First-principles data

## amorphous In-Zn-O with In:Zn = 1:2, Zn atom (with a share of the trapped electrons; neighbours O at 2.00, 2.08 and 2.24 Å; nearest metal Zn at 2.44 Å; 1.53 Å from the defect) at an O vacancy (charge 0; the missing O was bonded to 3 Zn; nearest metals Zn at 1.5 Å, Zn at 1.7 Å, Zn at 1.7 Å, Zn at 2.9 Å and Zn at 3.2 Å)
LAK on r²SCAN geometries results
remark: such values missed their lab check; a learned potential made the glass; the sign means little, as η is near 1
⁶⁷Zn NMR quadrupolar coupling parameter C_Q: -22.0 MHz
η (EFG): 0.94

## amorphous In-Ga-Zn oxide (In:Ga:Zn = 1:3:6), Zn atom (bonded to 3 O and 1 H; to 4 O without the defect; 1.69 Å from the defect) at an O vacancy holding one H (charge +1; as H on metal; the missing O was bonded to 4 Zn; nearest metals Zn at 1.8 Å, Zn at 2.1 Å, Zn at 2.7 Å, Zn at 2.8 Å and Ga at 3.5 Å)
LAK on r²SCAN geometries results
remark: such values missed their lab check; a learned potential made the glass
⁶⁷Zn NMR quadrupolar coupling parameter C_Q: -10.2 MHz

## amorphous Ga-Zn-O with Ga:Zn = 1:5, Zn atom (neighbours O at 1.83, 1.95 and 1.95 Å; nearest metal Zn at 2.76 Å; 3.89 Å from the defect) at an O vacancy (charge +2; the missing O was bonded to 2 Ga and 1 Zn; nearest metals Zn at 2.3 Å, Ga at 2.9 Å, Ga at 2.9 Å, Zn at 3.0 Å and Zn at 3.2 Å)
HSE06 on r²SCAN geometries results
remark: such values missed their lab check; a learned potential made the glass; includes a lasting rearrangement of the glass
⁶⁷Zn NMR quadrupolar coupling parameter C_Q: 53.1 MHz
η (EFG): 0.60

## amorphous Ga-Zn-O with Ga:Zn = 1:1, Zn atom (bonded to 5 O; to 4 O without the defect; 2.38 Å from the defect) at interstitial H (charge -1; as a hydroxyl; nearest metals Zn at 2.4 Å, Zn at 2.5 Å, Ga at 2.6 Å, Ga at 2.8 Å and Zn at 3.0 Å)
HSE06 on r²SCAN geometries results
remark: such values missed their lab check; a learned potential made the glass; metals trap two of the electrons; includes a lasting rearrangement of the glass
⁶⁷Zn NMR quadrupolar coupling parameter C_Q: -22.2 MHz

## amorphous indium gallium zinc oxide with an atomic ratio of In:Ga:Zn = 2:1:3, Zn atom (bonded to 4 O at 1.97 to 2.06 Å), melt-quench model no. 4, without defects
r²SCAN with semicore states results
remark: such values missed their lab check; a learned potential made the glass
⁶⁷Zn NMR quadrupolar coupling parameter C_Q: -11.2 MHz

## amorphous In-Zn-O with In:Zn = 1:5, Zn atom (with a share of the trapped electrons; neighbours O at 1.94, 1.97 and 2.01 Å; nearest metal In at 2.50 Å; 3.86 Å from the defect) at interstitial H (charge -1; as a hydroxyl; nearest metals Zn at 2.5 Å, Zn at 2.6 Å, Zn at 2.6 Å, Zn at 2.7 Å and In at 2.7 Å)
HSE06 on r²SCAN geometries results
remark: such values missed their lab check; a learned potential made the glass; it may ionize in a larger cell; metals trap two of the electrons, and in HSE06 such forms are almost never as stable as charge +1; includes a lasting rearrangement of the glass; the sign means little, as η is near 1
⁶⁷Zn NMR quadrupolar coupling parameter C_Q: 12.8 MHz
η (EFG): 0.98

## amorphous In-Ga-Zn oxide (In:Ga:Zn = 10:1:1), Zn atom (bonded to 5 O; to 4 O without the defect; 2.52 Å from the defect) at an O vacancy holding two H (charge +2; as one H on metal and a hydroxyl; the missing O was bonded to 3 In and 1 Ga; nearest metals Ga at 1.8 Å, In at 2.2 Å, In at 2.5 Å, In at 2.8 Å and In at 3.6 Å)
LAK on r²SCAN geometries results
remark: such values missed their lab check; a learned potential made the glass; includes a lasting rearrangement of the glass; the sign means little, as η is near 1
⁶⁷Zn NMR quadrupolar coupling parameter C_Q: 17.6 MHz

## amorphous indium gallium zinc oxide with an atomic ratio of In:Ga:Zn = 5:1:6, Zn atom (neighbours O at 1.91, 1.95 and 2.04 Å; H at 1.60 Å; nearest metal In at 2.86 Å; 1.6 Å from the defect) at an O vacancy holding one H (charge -1; as H on metal; the missing O was bonded to 3 In and 1 Zn; nearest metals Zn at 1.7 Å, In at 1.9 Å, In at 2.7 Å, Zn at 3.1 Å and In at 3.2 Å)
HSE06 on r²SCAN geometries results
remark: such values missed their lab check; a learned potential made the glass; metals trap two of the electrons, and in HSE06 such forms are almost never as stable as charge +1
⁶⁷Zn NMR quadrupolar coupling parameter C_Q: 19.6 MHz
η (EFG): 0.41

## amorphous indium gallium zinc oxide with an atomic ratio of In:Ga:Zn = 1:1:4, Zn atom (bonded to 4 O; 3.39 Å from the defect) at an O vacancy (charge +2; the missing O was bonded to 1 Ga and 2 Zn; nearest metals Zn at 2.1 Å, Zn at 2.3 Å, Ga at 2.9 Å, Zn at 3.1 Å and Zn at 3.2 Å)
LAK on r²SCAN geometries results
remark: such values missed their lab check; a learned potential made the glass
⁶⁷Zn NMR quadrupolar coupling parameter C_Q: 21.0 MHz

## amorphous Ga-Zn oxide (Ga:Zn = 1:2), Zn atom (bonded to 3 O and 1 H; to 4 O without the defect; 1.76 Å from the defect) at an O vacancy with one H 3.9 Å away (charge -1; as H on metal; the missing O was bonded to 1 Ga and 3 Zn; the metals nearest to the vacant site are Zn at 1.5 Å, Zn at 1.6 Å, Zn at 1.8 Å, Zn at 2.0 Å and Zn at 3.3 Å)
r2SCAN results
remark: such values missed their lab check; a learned potential made the glass; metals trap two of the electrons, and in HSE06 such forms are almost never as stable as charge +1
⁶⁷Zn NMR quadrupolar coupling parameter C_Q: -23.8 MHz
η (EFG): 0.74

## amorphous In-Zn-O with In:Zn = 1:3, Zn atom (neighbours O at 1.87, 1.92, 2.03 and 2.48 Å; nearest metal In at 2.77 Å; 2.54 Å from the defect) at an O vacancy (charge +2; the missing O was bonded to 4 Zn; nearest metals Zn at 2.2 Å, Zn at 2.4 Å, Zn at 2.5 Å, Zn at 2.8 Å and Zn at 3.5 Å)
r2SCAN results
remark: such values missed their lab check; a learned potential made the glass; the sign means little, as η is near 1
⁶⁷Zn NMR quadrupolar coupling parameter C_Q: 39.6 MHz
η (EFG): 0.85

## amorphous InGaZnO4, Zn atom (bonded to 4 O and 1 H; to 5 O without the defect; 1.77 Å from the defect) at an O vacancy holding one H (charge -1; as H on metal; the missing O was bonded to 2 In and 1 Zn; nearest metals In at 1.8 Å, In at 1.9 Å, Zn at 2.2 Å, Ga at 2.8 Å and Ga at 3.0 Å)
r2SCAN results
remark: such values missed their lab check; a learned potential made the glass; the structure isn't a minimum in HSE06; it may ionize in a larger cell; metals trap two of the electrons, and in HSE06 such forms are almost never as stable as charge +1
⁶⁷Zn NMR quadrupolar coupling parameter C_Q: 23.0 MHz
η (EFG): 0.71

## amorphous indium gallium zinc oxide with an atomic ratio of In:Ga:Zn = 1:2:1, Zn atom (bonded to 4 O and 1 H; to 4 O without the defect; 1.94 Å from the defect) at an O vacancy with one H 3.9 Å away (charge -1; as H on metal; the missing O was bonded to 1 In and 2 Ga; the metals nearest to the vacant site are In at 1.4 Å, Ga at 1.7 Å, Zn at 2.2 Å, Ga at 2.8 Å and Zn at 3.6 Å)
r2SCAN results
remark: such values missed their lab check; a learned potential made the glass; metals trap two of the electrons, and in HSE06 such forms are almost never as stable as charge +1
⁶⁷Zn NMR quadrupolar coupling parameter C_Q: -5.6 MHz
η (EFG): 0.36

## amorphous indium gallium zinc oxide with an atomic ratio of In:Ga:Zn = 2:1:2, Zn atom (neighbours O at 1.97, 1.98, 2.09 and 2.39 Å; H at 1.70 Å; nearest metal In at 3.07 Å; 1.7 Å from the defect) at interstitial H (charge -1; as H on metal; nearest metals Zn at 1.7 Å, Zn at 1.8 Å, In at 3.0 Å, Ga at 3.0 Å and In at 3.2 Å)
LAK on r²SCAN geometries results
remark: such values missed their lab check; a learned potential made the glass; usually not the lowest form at this charge
⁶⁷Zn NMR quadrupolar coupling parameter C_Q: 26.2 MHz
η (EFG): 0.67

## amorphous Ga-Zn-O with Ga:Zn = 5:1, Zn atom (bonded to 5 O; 3.68 Å from the defect) at interstitial H (charge +1; as a hydroxyl; nearest metals Ga at 2.4 Å, Ga at 2.5 Å, Ga at 2.5 Å, Zn at 3.0 Å and Ga at 3.1 Å)
HSE06 on r²SCAN geometries results
remark: such values missed their lab check; a learned potential made the glass
⁶⁷Zn NMR quadrupolar coupling parameter C_Q: 16.1 MHz

## amorphous indium gallium zinc oxide with an atomic ratio of In:Ga:Zn = 3:1:1, Zn atom (bonded to 4 O at 1.88 to 2.01 Å), melt-quench model no. 6, without defects
r²SCAN with semicore states results
remark: such values missed their lab check; a learned potential made the glass
⁶⁷Zn NMR quadrupolar coupling parameter C_Q: 21.8 MHz